Computed values

hybrid DFT (HSE06) run on ferroelectric orthorhombic HfO₂, Zr-on-Hf substitution (ZrHf), charge -1, spin 1/2, about C1 symmetry, nucleus: Zr with 7 O at 2.10 to 2.29 Å, part of the defect and with the most spin (remark: hardly checked against measurements for such a metal; much of the isotropic part may be the PAW potential's error; the isotropic part is numerically unsure by about 3 MHz; the electron may be partly the host's own; the orbital term is left out, and may be large; the isotropic part lacks core polarization) finished: ⁹¹Zr principal hyperfine coupling constant of smallest magnitude = 39.6 MHz, ⁹¹Zr hyperfine interaction tensor eigenvalue of second-largest magnitude = 90.1 MHz, zirconium-91 principal hyperfine coupling (largest in magnitude) = 103 MHz